B1 Be2 F2 H4 N1 O3 in R3, substitutional tin on the boron site (Sn_{B}), 1 out of 4
functional: rVV10
net spin moment of the cell: 1 μB

C2 Ga1 Mg1 V4 (112̄0) surface in P6̄m2, 5.8 Å thick film
functional: HSEsol
calculated band gap: 0.00 eV

Ag2 Au4 La1 in I4/mmm, substitutional lead on the silver site (Pb_{Ag}), doped with 12.5% lead
functional: HSE06
density of states within about 0.4 eV of the Fermi level: 0.364 states/eV per atom

Cu1 O2 Rb1 (100) surface in Cmcm, 12.1 Å thick film
functional: HSE06
mean distance to the nearest neighbour: 2.045 Å
distance between the film's outermost nuclei: 9.739 Å
shortest distance between two atoms: 1.809 Å

Bi1 Hf1 O6 Sr2 in P2₁/c
functional: r2SCAN+rVV10
formation energy: -2.83 eV per atom

ScIrGa in Pnma
functional: r²SCAN
lattice constant a: 6.383 Å
lattice constant b: 4.254 Å
lattice constant c: 7.493 Å

Al5 Cu1 Pt1 Sr1 (010) surface in Imm2, 18.2 Å thick film
functional: BEEF-vdW
density of states within about 0.2 eV of the Fermi level: 0.309 states/eV per atom

Nb4C2SiSn in P-6m2, neutral Nb-on-Si antisite, 32-atom cell, from the pure elements
functional: MACE-MPA-0 (machine-learned potential)
formation energy: 2.26 eV

ruthenium triiodide (RuI₃) in P6₃/mcm, neutral iodine-on-ruthenium antisite defect (I_{Ru}), I-rich case, periodic cell with 24 atoms
functional: r2SCAN+rVV10
remark: doubtful: the reference from which the result counts may be unsound
formation energy: 0.06 eV

Ge4 Hf1 Sc1 (010) surface in Amm2, 7.6 Å thick film
functional: r2SCAN-L
work function: 4.41 eV

Ag1 Ga10 La2 in C2/m, substitutional zinc on the gallium site (Zn_{Ga}) (site 1 of 4), 1 out of 40
functional: PBEsol
substitution energy: -0.03 eV

Ba2 Ir3 O8 (110) surface in C2/m, 16.7 Å thick film
functional: r2SCAN+D3(BJ)-ATM
work function: 3.47 eV